Computed values

| formula | symmetry | system | method | remark | result |
|---|---|---|---|---|---|
| TiTaIr$_{2}$Co$_{4}$ | P4mm | Ru replacing Ir ($\mathrm{Ru_{Ir}}$), 1 in 8 | SCAN+rVV10 | doubtful: it includes the strain energy of another functional's geometry | substitutional energy 0.86 eV |
| Sc$_{5}$AuAl$_{4}$(110) surface | P4/mmm | 4.8 Å film | PBEsol | - | electron work function 3.36 eV |
| L10 VRh(101) surface | - | 10.8 Å film | r2SCAN | doubtful: the cells may differ in a second way, such as a distortion that only some of them made, so their differences needn't come from the stated change | electron work function 4.50 eV |
| ordered TiCoCuGa$_{0.5}$Al$_{0.5}$ | P-4m2 | - | PET-OMat-S (machine-learned potential) | - | V/N 13.0 Å³/atom |
| Fr$_{3}$FeF$_{6}$ | Fm-3m | - | r2SCAN+rVV10 | doubtful | effective mass of electrons 6.88 m₀ |
| BaCoSeSO$_{8}$ | Cm | - | TM | - | magnetization M 0.25 μB/atom |
| Y$_{2}$NiN$_{2}$ | I4/mmm | - | PBEsol | - | V/N 13.9 Å³/atom |
| ilmenite-type NiTiO$_{3}$ | - | Ta replacing Ni ($\mathrm{Ta_{Ni}}$), 1 in 8 | r2SCAN | not the ground state | total spin moment m$_{s}$ of the cell 11 Bohr magnetons; maximum local spin moment 1.603 Bohr magnetons |
| TiCoAl | Cmcm | (001) surface, 4.0 Å film | r2SCAN | - | specific surface energy 2.12 J/m2 |
| HfTaNb$_{2}$C$_{4}$ | R3m | - | r2SCAN | - | cell parameter a 3.192 Å; length of lattice vector c 31.26 Å; volumetric mass density 10.72 g/cm³; average nearest-neighbor distance 2.245 Å; shortest interatomic distance 2.228 Å |
| CaLaPd$_{4}$Ga$_{2}$(11-20) surface | P-6m2 | 8.7 Å film | PBEsol | - | density of states within about 0.2 eV of the Fermi energy 0.561 states/eV per atom |
| Mo$_{2}$C(10-10) surface | P-31m | 18.0 Å film | r2SCAN+SOC | doubtful: it includes the strain energy of another functional's geometry | specific surface energy 3.16 J/m2 |
| AgTaO3 | R-3c | - | r2SCAN | - | cell parameter a 5.526 Å; length of lattice vector c 13.79 Å |
| MnTa2S4Se2 | P3m1 | - | PBEsol | not the ground state | density of states within about 0.4 eV of the Fermi energy 0.617 states/eV per atom; spin polarization near the Fermi level -2.66 %; maximum local spin moment 3.074 Bohr magnetons |
| Sr$_{4}$Mg$_{4}$GaSn$_{3}$ | Pm | - | PBEsol | - | density of states within about 0.4 eV of the Fermi energy 0.342 states/eV per atom; enthalpy of mixing ΔH$_{mix}$ from the Pnma end members SrMgSn and SrMgGa 2.865 meV atom⁻¹ |
| Nb2VPd9 | P4/mmm | neutral Nb vacancy, 24-atom cell, from the pure elements | r2SCAN | doubtful | E$_{f}$ 1.48 eV |